Simulation summary

BiSbSeBr (R-3m, #166) by r2SCAN+rVV10 -> density 6.26 g/cm³, energy above competing phases 24 meV/atom, cohesive energy 2.83 eV/atom
ordered Hg0.5Cd0.5O (C2/m, #12) by Boltzmann equation in r2SCAN+rVV10 -> share of the lattice thermal conductivity that is tunnelling between modes at 300 K by the Boltzmann equation in r2SCAN 1.54 %, ratio of the best direction's lattice thermal conductivity to the worst's at 300 K by the Boltzmann equation in r2SCAN 2.26, lattice thermal conductivity in its worst direction at 300 K by the Boltzmann equation in r2SCAN 5.59 W/(m K), mean width of the phonons, as a share of their frequency, at 300 K by the Boltzmann equation in r2SCAN 2.51 %, mean lattice thermal conductivity in r2SCAN with dispersion forces at 300 K 8.95 W/(m K)